Simulation summary

## Rb2SnTe3O12 (R-3m)
r2SCAN meta-GGA results
CBM effective mass: 0.32 m0

## LiTlRuCl6 (P312)
r²SCAN+rVV10 results
CBM effective mass: 41.00 m0

## CaNbF6 (C2/m)
r2SCAN meta-GGA results
CBM effective mass: 6.10 m0

## Ba2InGaSe5 (Cmc2_1)
r²SCAN+rVV10 results
CBM effective mass: 0.43 m0

## NaV4O10 (P-1)
r²SCAN+U results
CBM effective mass: 17.00 m0

## Ce2NiSiI2 (P3m1)
r²SCAN+rVV10 results
CBM effective mass: 5.70 m0

## CsAgMgS2 (Cmme)
r²SCAN+rVV10 results
CBM effective mass: 0.46 m0

## C30H22N4O8 (P-1)
r²SCAN+rVV10 results
CBM effective mass: 17.00 m0

## KLiSbBr6 (P312)
r²SCAN+rVV10 results
CBM effective mass: 2.90 m0

## Ba2MnPtO6 (P-3m1)
r²SCAN+U results
CBM effective mass: 3.90 m0

## bismuth selenide (P-3m1)
r²SCAN+rVV10 results
CBM effective mass: 0.19 m0
lab value: Bi2Se3 (R-3m): electron mass = 0.16 m_e (density-of-states, from transport, extrapolated to band edge)

## chromium(II) phosphate (P2_1/c)
r²SCAN+U results
CBM effective mass: 14.00 m0